Computed values

According to r2SCAN+rVV10, Hf0.5Zr0.5O2 with the monoclinic P21/c structure, Be acceptors on 3.12% of the cation sublattice, O-site vacancies (1.56%) providing charge compensation (polar-phase (111) in-plane lattice, ε_∥ = -2%, this phase in its lowest-energy epitaxial orientation, single quasirandom Zr16Hf15BeO63 supercell) (remark: the monoclinic phase is strongly distorted) has an average bond distance of O to its bonded neighbors of 2.094 Å.